Calculated properties

Within HSEsol, Li2CaGeSe4 in I-4, No. 82 is found to have a net moment of 0.00 μB per atom. Within DFT-PBE, rhodium monohydride in Fm-3m, No. 225 is found to have a net moment of 0.22 μB per atom.